DFT results

formula, system, method, remark, Ga 2p core-level binding energy shift relative to the Ga average in the defect-free film [eV]
"InGaZnO₄ (amorphous, quench rate = 270 K/ps)", "Ga atom (with a share of the trapped electrons; neighbours O at 1.85, 1.92 and 1.96 Å; nearest metal In at 2.76 Å; 1.69 Å from the defect) at an O vacancy (charge 0; the missing O was bonded to 1 In, 1 Ga and 2 Zn; nearest metals Ga at 1.7 Å, In at 1.8 Å, Zn at 2.5 Å, Zn at 2.6 Å and Ga at 3.4 Å)", LAK ΔSCF on r2SCAN geometries, not checked against measurements; a learned potential made the glass, -0.49